Within r2SCAN+rVV10, Pm-3m K3OI(100) deposited on I4/mmm Ca4As2O(001) is found to have a work of separation of 1.02 J/m², a shortest distance across of 2.20 Å and an interface dipole of -2.85 eV. Mo(110) on rock salt-type LiF(001) was studied in r2SCAN+rVV10 (remark: this method failed a lab check: a work of adhesion's change between two substrates), where its work of separation equals 0.360 J/m², its work of adhesion (at most twice the metal's surface energy) equals 0.361 J/m² and its contact angle equals 153 degrees. Fm-3m TiN(100) on P-3m1 Ta2C(01-11) was studied in r2SCAN+rVV10, where its work of separation equals 2.76 J/m², its shortest distance across equals 2.20 Å and its contact potential equals -1.74 eV. Within r2SCAN+rVV10, P6_3/mmc C(0001) deposited on P6_3/mmc K3Sb(0001) (remark: this method failed a lab check: work of separation) is found to have a work of separation of 0.293 J/m². Within r2SCAN+rVV10, Cmc2_1 BaMgF4(010) deposited on I-42d CuInSe2(110) is found to have a work of separation of 0.528 J/m², a shortest distance across of 2.27 Å and an interface dipole of -0.913 eV. P63/mmc Re(0001) on P42/mnm TaO2(101), fit 2 was studied in r2SCAN+rVV10, where its work of separation equals 3.75 J/m², its shortest distance across equals 2.13 Å and its contact potential equals 1.46 eV. Within r2SCAN+rVV10, Fd-3m LaPt2(100) on F-43m CdS(100) (remark: this method failed a lab check: work of separation) is found to have a work of separation of 1.92 J/m². C2/m Nb2Se(100) deposited on Pmc2_1 AlGaN2(010) [wurtzite (10-10)] was studied in r2SCAN+rVV10 (remark: this method failed a lab check: work of separation), where its work of separation equals 1.53 J/m².